DFT results

Ga5CuTi4 in P4/m, #83; r2SCAN meta-GGA; quadrupole coupling size (Cu): 10.0 MHz; highest NQR line (Cu): 5.01 MHz
Ba2ZnO2F2 in I4/mmm; r2SCAN meta-GGA; quadrupole coupling size (Zn): 46.5 MHz; highest NQR line (Zn): 14.0 MHz; field gradient Vzz (O): 6.10 ×10²¹ V/m²; field gradient's asymmetry (O): 0.63; quadrupole coupling size (O): 3.77 MHz; highest NQR line (O): 1.06 MHz
MoSb4O12 in I4/mmm; r2SCAN+U; quadrupole coupling size (Sb): 181 MHz; highest NQR line (Sb): 50.1 MHz
In3Sc10Sb3 in P-62m, #189; r2SCAN meta-GGA; quadrupole coupling size (Sb): 128 MHz; highest NQR line (Sb): 38.5 MHz
C4H12AlN in P21/c, #14; r2SCAN+rVV10; quadrupole coupling size (Al): 13.8 MHz; highest NQR line (Al): 3.75 MHz
Pd8AlBi2 in C2/m; r2SCAN meta-GGA; quadrupole coupling size (Bi): 151 MHz; highest NQR line (Bi): 24.8 MHz
TaIrPd in Cmcm; r2SCAN meta-GGA; quadrupole coupling size (Pd): 118 MHz; highest NQR line (Pd): 32.5 MHz
GaZn3Cu in Cmcm, #63; r2SCAN meta-GGA; quadrupole coupling size (Ga): 26.1 MHz; highest NQR line (Ga): 14.0 MHz
V2Gd2O7 in Fd-3m, #227; r2SCAN+U; quadrupole coupling size (V): 10.1 MHz; highest NQR line (V): 2.17 MHz
BiGa2AlS6 in C2/c; r2SCAN meta-GGA; quadrupole coupling size (Ga): 37.7 MHz; highest NQR line (Ga): 21.1 MHz; field gradient Vzz (Al): -3.05 ×10²¹ V/m²; field gradient's asymmetry (Al): 0.20; quadrupole coupling size (Al): 10.8 MHz; highest NQR line (Al): 3.21 MHz
TiRbSbO4 in P21/m, #11; r2SCAN meta-GGA; quadrupole coupling size (Ti): 7.03 MHz; highest NQR line (Ti): 1.48 MHz; field gradient Vzz (Sb): -33.4 ×10²¹ V/m²; field gradient's asymmetry (Sb): 0.15; quadrupole coupling size (Sb): 439 MHz; highest NQR line (Sb): 131 MHz
Zr5GeSb2 in I4/mcm, #140; r2SCAN meta-GGA; quadrupole coupling size (Sb): 164 MHz; highest NQR line (Sb): 44.3 MHz
Ga2ZnMgSc2 in P-6m2, #187; r2SCAN meta-GGA; quadrupole coupling size (Mg): 10.2 MHz; highest NQR line (Mg): 3.06 MHz; field gradient Vzz (Zn): 4.90 ×10²¹ V/m²; field gradient's asymmetry (Zn): 0.00; quadrupole coupling size (Zn): 14.5 MHz; highest NQR line (Zn): 4.34 MHz
BaCu2Ga5 in Immm; r2SCAN meta-GGA; quadrupole coupling size (Cu): 3.18 MHz; highest NQR line (Cu): 1.67 MHz
AlGa2Zn8 in C2/m, #12; r2SCAN meta-GGA; quadrupole coupling size (Al): 7.32 MHz; highest NQR line (Al): 2.09 MHz
Pd4Sr3Ge4 in I-43m, #217; r2SCAN meta-GGA; quadrupole coupling size (Pd): 18.3 MHz; highest NQR line (Pd): 5.49 MHz; field gradient Vzz (Ge): -7.70 ×10²¹ V/m²; field gradient's asymmetry (Ge): 0.00; quadrupole coupling size (Ge): 36.5 MHz; highest NQR line (Ge): 6.08 MHz
monticellite (MgCaSiO4); r2SCAN meta-GGA; quadrupole coupling size (Mg): 6.53 MHz; highest NQR line (Mg): 1.89 MHz; field gradient Vzz (Si): -2.16 ×10²¹ V/m²; field gradient's asymmetry (Si): 0.47
MnSrTl2Cl6 in R-3, #148; r2SCAN+U+rVV10; quadrupole coupling size (Cl): 9.52 MHz; highest NQR line (Cl): 4.77 MHz
InMn2Ti3 in P4/mmm, #123; r2SCAN meta-GGA; quadrupole coupling size (In): 47.9 MHz; highest NQR line (In): 7.98 MHz
ReRb2Br5Cl in I4mm, #107; r2SCAN+rVV10; quadrupole coupling size (Re): 201 MHz; highest NQR line (Re): 60.3 MHz; field gradient Vzz (Cl): 14.2 ×10²¹ V/m²; field gradient's asymmetry (Cl): 0.01; quadrupole coupling size (Cl): 28.1 MHz; highest NQR line (Cl): 14.1 MHz
CaPtAl2 in Cmcm; r2SCAN meta-GGA; quadrupole coupling size (Al): 10.0 MHz; highest NQR line (Al): 3.00 MHz
BaMnFeF7 in P21/c; r2SCAN+U; quadrupole coupling size (Mn): 10.3 MHz; highest NQR line (Mn): 2.83 MHz; field gradient Vzz (Fe): -2.02 ×10²¹ V/m²; field gradient's asymmetry (Fe): 0.28
AlNi7As2Te2 in I4/mmm, #139; r2SCAN meta-GGA; quadrupole coupling size (As): 42.8 MHz; highest NQR line (As): 21.4 MHz
CaZnTe2O6 in C2/c, #15; r2SCAN+rVV10; quadrupole coupling size (Zn): 15.9 MHz; highest NQR line (Zn): 4.67 MHz; field gradient Vzz (Te): -45.3 ×10²¹ V/m²; field gradient's asymmetry (Te): 0.19